| Compound | Case | Functional | Formation energy [eV] |
|---|---|---|---|
| Dion–Jacobson phase CsSr₂Nb₃O₁₀ | neutral oxygen vacancy (V_O), O-rich | r²SCAN | 3.21 |